Task: estimate the r2SCAN+rVV10 result for SiH(NMe2)3 adsorbed on bare TiN(111), ending in Ti (molecular adsorbate, areal density 1.08 nm⁻²) (remark: the slab's magnetism is unchecked; the slab's magnetism is probably much exaggerated; at best metastable, as a reacted form is lower in r2SCAN+rVV10).
Answer: shortest bond from adsorbate N to surface Ti 2.24 Å, largest change in Si-N bond length on adsorption 0.172 Å, largest change in Si-H bond length on adsorption 0.050 Å and largest change in C-N bond length on adsorption 0.032 Å

Task: estimate the rev-vdW-DF2 result for CH3NH2 on Si/Ti-terminated Ti5Si3(0001) (remark: the program warned about an electronic state).
Answer: shortest bond from adsorbate N to surface Ti 2.24 Å, C-H bond length within the adsorbate 1.10 Å, C-N bond length within the adsorbate 1.48 Å and N-H bond length within the adsorbate 1.03 Å